* baddeleyite-type hafnium dioxide, zirconium-for-hafnium substitution paired with an oxygen monovacancy, on the O site with 3 Hf neighbours at a mean 2.08 Å, net spin 1 μB at charge +1 and 0 μB at charge 0, in a metastable form at charge 0: HISS (remark: this method missed its lab check) ε(1+/0) − E_v 4.75 eV, donor ionization energy (1+/0) 1.83 eV